Within r²SCAN+rVV10, AlPtW₆ (Pm3̄) (remark: doubtful: it includes the strain energy of another functional's geometry) is found to have a formation energy per atom of -0.06 eV per atom. Within LDA, an iridium dopant on a gallium site (Ir(Ga)) in zinc-blende gallium arsenide (1 out of 16) (remark: doubtful: the moment doesn't fit the electron count, so bands are partly filled on this k-mesh) is found to have a net spin magnetization integrated over the cell of 0.643 μ_B and a highest spin moment of any atom of 0.232 μ_B. Within MACE-MPA-0 (machine-learned potential), RhCu5 (R32) is found to have a stiffness matrix element C44 of 40.89 GPa, a Poisson's ratio νH in the Hill approximation of 0.350, a polycrystalline longitudinal sound velocity of 4.812 km/s, an aggregate shear-wave velocity VS of 2.310 km/s and an elastic Debye temperature θD of 333.6 K. Within PBEsol+DMFT, a molybdenum dopant on a cobalt site (Mo(Co)) in B2 cobalt aluminide (Pm3̄m) (1 out of 16) is found to have a maximum dynamically screened moment of a d shell in the paramagnetic state of 0.332 μ_B and a largest instantaneous d-shell moment m_inst of 1.691 μ_B. A slab cut parallel to the (110) plane of Na₂KSb (~8 Å thick, outermost Na replaced by Ag) was studied in N12, where its work function Φ equals 3.25 eV. Within HSE06, KRbCa2As2 (P4mm) is found to have a calculated band-gap energy of 1.98 eV. A (110)-oriented surface of Al₂IrCr (Fm3̄m) (8.5 Å thick layer) was studied in PBEsol, where its work function Φ equals 4.81 eV. An arsenic dopant on a selenium site (As(Se)) in Zn₃Se₂Te (Imm2) (1 out of 10) was studied in PET-OMAD-S (machine-learned potential), where its substitution energy E_sub equals 1.57 eV. Within optB88-vdW, CuAg₄ (C2/m) is found to have a N(E) within ~0.4 eV of EF of 0.275 states/eV per atom. Within HSE06, a (001)-oriented surface of GaCoGe (P4/nmm) (10.9 Å thick layer) is found to have a calculated band-gap energy of 0.00 eV. Within PBEsol, HfSnGe2O8 (Imm2) is found to have a calculated lowest direct bandgap of 1.558 eV. A neutral S vacancy (site 1 of 7) in Mo2Re2S7Se (Pm) (24-atom cell, from the pure elements) was studied in HSE06+D3(BJ) (remark: doubtful: it includes the strain energy of another functional's geometry), where its formation enthalpy equals 2.06 eV. Neutral antisite silver on the copper sublattice (Ag(Cu)) (site 1 of 3) in Cu₉Ag₂Ca (C2/m) (36-atom supercell, referenced to the pure elements) was studied in BEEF-vdW (remark: doubtful: it includes the strain energy of another functional's geometry), where its formation enthalpy equals 0.75 eV. Within DD-RSH-CAM, Bi2Al4O9 (Pbam) is found to have a calculated largest Eg near the Fermi energy of 5.447 eV and a calculated electronic gap between occupied and empty levels of 5.447 eV. A neutral copper vacancy defect (Vac(Cu)) in copper thiophosphate (P4̄3m) (32-atom supercell, referenced to the pure elements) was studied in HSE06 (remark: doubtful: it includes the strain energy of another functional's geometry), where its formation enthalpy equals 0.92 eV. Within r²SCAN+SOC, PdPt₃Ca₂Si₄ (C222) is found to have a N(E) within ~0.4 eV of EF of 0.422 states/eV per atom. Within HSE06, a (001)-oriented surface of silver metaborate (C2/c) (7.6 Å thick layer) is found to have a calculated band-gap energy of 3.76 eV. A (100)-oriented surface of Zn₃Pt (I4/mmm) (7.6 Å thick layer) was studied in HSE06 (remark: doubtful: it includes the strain energy of another functional's geometry), where its surface energy equals 1.24 J m⁻². An isolated sheet of HfSeTe (Cm) (1 layer thick) was studied in PET-OMAD-S (machine-learned potential) (remark: doubtful: it includes the strain energy of another functional's geometry), where its formation energy per atom equals -1.05 eV per atom. Zn₄NiSc (Pmma) was studied in HSE06, where its N(E) within ~0.4 eV of EF equals 0.384 states/eV per atom. Within HSEsol, a neutral boron interstitial (Bᵢ) in AuPt₃Ca₂Ge₄ (P4̄m2) (30 atoms per supercell) is found to have a N(E) within ~0.4 eV of EF of 0.329 states/eV per atom. NiCa₂ (P1̄) was studied in vdW-DF-cx, where its N(E) within ~0.4 eV of EF equals 0.797 states/eV per atom. P substituting for As (site 2 of 4) in Ga6AlAs4Sb3 (P1) (1 in 8) was studied in SevenNet-0+D3(BJ) (machine-learned potential), where its substitution energy E_sub equals -0.10 eV. Al2B2P3Sb (R3m) was studied in PBEsol (remark: doubtful), where its ⟨ε∞⟩ equals 10.24 and its n∞ (orientational average) equals 3.200.